Computed values

Fe2UP2 (I4/mmm) by DFT-PBEsol => a 3.758 Å, c-axis lattice parameter 9.212 Å, ρ_calc 10.51 g cm⁻³, mean nearest-neighbour distance 2.347 Å, mean U–neighbor distance (16 nearest neighbors) 2.931 Å
ordered In0.75Al0.25As (R-3m) by DFT-r2SCAN => a 3.952 Å, c-axis lattice parameter 38.63 Å